GGA-PBE gives the (0 0 1) CrB-type NiB surface (8.9 Å film) (remark: doubtful: it includes the strain energy of another functional's geometry) a surface energy γ of 2.45 J/m².